Computed values

anatase TiO2, Mn_{Ti} center, charge +1, spin 2, about Cs symmetry, nucleus: O with 1 Mn at 1.88 Å and 2 Ti at 1.95 to 2.02 Å, 1.88 Å from the atom with the most spin, mean of 2 alike by HSE06 (remark: a lower, rearranged state exists; a state with opposed spins is lower; the ground state is unsure) -> isotropic ¹⁷O hyperfine coupling a -2.91 MHz, axial ¹⁷O hyperfine coupling b (A∥ = a + 2b) -3.72 MHz, quadrupole coupling eQVzz/h of ¹⁷O -3.63 MHz, field-gradient asymmetry η 0.09, net spin on the atom (in its Voronoi cell) 0.077 electrons, net s spin on the atom (in its PAW sphere) 0.002 electrons
m-HfO2, Ir_{Hf} center, charge 0, spin 1/2, about C1 symmetry, nucleus: O with 1 Ir at 1.94 Å and 2 Hf at 2.06 to 2.16 Å, 1.94 Å from the atom with the most spin by PBEsol on HSE06 geometries -> isotropic ¹⁷O hyperfine coupling a -5.43 MHz, axial ¹⁷O hyperfine coupling b (A∥ = a + 2b) -14.3 MHz, quadrupole coupling eQVzz/h of ¹⁷O -5.13 MHz, net spin on the atom (in its Voronoi cell) 0.092 electrons
α-Al2O3 (R-3c), Ca on Al's site next to N on O's site, charge -1, spin 1/2, about C1 symmetry, nucleus: O with 4 Al at 1.85 to 1.97 Å, 2.63 Å from the atom with the most spin by PBEsol on HSE06 geometries -> isotropic ¹⁷O hyperfine coupling a -9.09 MHz, axial ¹⁷O hyperfine coupling b (A∥ = a + 2b) -5.12 MHz, quadrupole coupling eQVzz/h of ¹⁷O 2.07 MHz, net spin on the atom (in its Voronoi cell) 0.030 electrons
wurtzite ZnO (P63mc), Mo on Zn's site, charge +3, spin 1/2, about Cs symmetry, nucleus: O with 1 Mo at 1.96 Å and 3 Zn at 2.09 to 2.13 Å, 1.96 Å from the atom with the most spin by DD-PBE0 on HSE06 geometries -> isotropic ¹⁷O hyperfine coupling a -1.96 MHz, axial ¹⁷O hyperfine coupling b (A∥ = a + 2b) -10.2 MHz, quadrupole coupling eQVzz/h of ¹⁷O 1.60 MHz, net spin on the atom (in its Voronoi cell) 0.059 electrons